Calculated properties

FeRu4V5 (No. 123) was studied in DFT (r2SCAN), where its permittivity at 633 nm (ε1) equals 7.9 and its permittivity at 633 nm (ε2) equals 31. Ag2Au8Nb (No. 12) was studied in DFT (r2SCAN), where its permittivity at 633 nm (ε1) equals 0.04 and its permittivity at 633 nm (ε2) equals 36. Cu2GaOsSc4 (No. 166) was studied in DFT (r2SCAN), where its permittivity at 633 nm (ε1) equals 5.9 and its permittivity at 633 nm (ε2) equals 11. Within r2SCAN+rVV10, LaTh4Se5 (C2/m) is found to have a permittivity at 633 nm (ε1) of -8.2 and a permittivity at 633 nm (ε2) of 4.8. C2NbZr2 (No. 12) was studied in DFT (r2SCAN), where its permittivity at 633 nm (ε1) equals 2.9 and its permittivity at 633 nm (ε2) equals 13. Within DFT (r2SCAN), CoFe2Ni3 (No. 65) is found to have a permittivity at 633 nm (ε1) of -3.6 and a permittivity at 633 nm (ε2) of 31. Ta2CuZn3 (P63/mmc) was studied in DFT (r2SCAN), where its permittivity at 633 nm (ε1) equals -5.3 and its permittivity at 633 nm (ε2) equals 17. Within DFT (r2SCAN), La2NiRu (No. 38) is found to have a permittivity at 633 nm (ε1) of -4.1 and a permittivity at 633 nm (ε2) of 28. Within DFT (r2SCAN), CuGa3Sn4Sr2 (No. 115) is found to have a permittivity at 633 nm (ε1) of 0.96 and a permittivity at 633 nm (ε2) of 30. Within DFT (r2SCAN), Ga4Zn (No. 114) is found to have a permittivity at 633 nm (ε1) of -46 and a permittivity at 633 nm (ε2) of 27. Within DFT (r2SCAN), In2Mg8Ni (No. 71) is found to have a permittivity at 633 nm (ε1) of -21 and a permittivity at 633 nm (ε2) of 36. Within DFT (r2SCAN), AgS4Ti2 (No. 227) is found to have a permittivity at 633 nm (ε1) of 9.2 and a permittivity at 633 nm (ε2) of 7.1. Au3Mg4Sr2Zn (No. 115) was studied in DFT (r2SCAN), where its permittivity at 633 nm (ε1) equals -16 and its permittivity at 633 nm (ε2) equals 13. Mg3MoPd12 (No. 123) was studied in DFT (r2SCAN), where its permittivity at 633 nm (ε1) equals -8.5 and its permittivity at 633 nm (ε2) equals 21. CoNiScSn (No. 216) was studied in DFT (r2SCAN), where its permittivity at 633 nm (ε1) equals 5.0 and its permittivity at 633 nm (ε2) equals 29. Au2Ca2In (No. 71) was studied in DFT (r2SCAN), where its permittivity at 633 nm (ε1) equals -15 and its permittivity at 633 nm (ε2) equals 7.7. Within DFT (r2SCAN), C2GeS3Y6 (No. 12) is found to have a permittivity at 633 nm (ε1) of 6.6 and a permittivity at 633 nm (ε2) of 8.2. Ag4Sc3Y (No. 123) was studied in DFT (r2SCAN), where its permittivity at 633 nm (ε1) equals -2.5 and its permittivity at 633 nm (ε2) equals 6.7. Cu5GaY6 (No. 65) was studied in DFT (r2SCAN), where its permittivity at 633 nm (ε1) equals -1.4 and its permittivity at 633 nm (ε2) equals 9.3. Within DFT (r2SCAN), BCa2P2Ru2 (No. 12) is found to have a permittivity at 633 nm (ε1) of 6.6 and a permittivity at 633 nm (ε2) of 11. ordered Ag3In0.5Al0.5 (No. 123) was studied in DFT (r2SCAN), where its permittivity at 633 nm (ε1) equals -20 and its permittivity at 633 nm (ε2) equals 9.2. Within DFT (r2SCAN), Mg2Ir3Zn3 (Amm2) is found to have a permittivity at 633 nm (ε1) of -5.2 and a permittivity at 633 nm (ε2) of 15. Ba2ZnAl4Si3 (P-4m2) was studied in DFT (r2SCAN), where its permittivity at 633 nm (ε1) equals -0.65 and its permittivity at 633 nm (ε2) equals 22. Pd5SiBi (P4/mmm) was studied in DFT (r2SCAN), where its permittivity at 633 nm (ε1) equals -6.4 and its permittivity at 633 nm (ε2) equals 22.